Simulation summary

| Formula | System | Theory | Frequency of the lowest Γ-point optical mode (negative values denote imaginary frequencies) [cm⁻¹] |
|---|---|---|---|
| CsCl-type rhodium aluminide | -2% uniaxial strain along [110] | r²SCAN | 277.1 |